Simulation summary

r²SCAN run on orthorhombic Pb2Sb2O7 (No. 46) finished: occupation n_5p per Sb atom = 1.1, centroid of the occupied Sb 5p PDOS (E_VBM = 0) = -5.33 eV, occupation n_2p per O atom = 5.0, centroid of the occupied O 2p PDOS (E_VBM = 0) = -2.98 eV
r²SCAN run on Sr2Cu4SnGe3 (No. 115) finished: occupation n_3d per Cu atom = 9.7, DOS-weighted average of E − E_F over occupied Cu 3d states = -3.25 eV, occupation n_5s per Sn atom = 1.5, DOS-weighted average of E − E_F over occupied Sn 5s states = -7.41 eV, occupation n_5p per Sn atom = 3.0, DOS-weighted average of E − E_F over occupied Sn 5p states = -3.11 eV
r²SCAN run on Pt12InSb3 (No. 42) finished: occupation n_5d per Pt atom = 9.0, DOS-weighted average of E − E_F over occupied Pt 5d states = -3.51 eV, occupation n_5s per In atom = 1.2, DOS-weighted average of E − E_F over occupied In 5s states = -6.80 eV, occupation n_5p per In atom = 2.0, DOS-weighted average of E − E_F over occupied In 5p states = -5.10 eV
r²SCAN run on Mg2Pd4InSn (No. 166) finished: occupation n_5s per Sn atom = 1.4, DOS-weighted average of E − E_F over occupied Sn 5s states = -8.29 eV, occupation n_5p per Sn atom = 3.1, DOS-weighted average of E − E_F over occupied Sn 5p states = -3.64 eV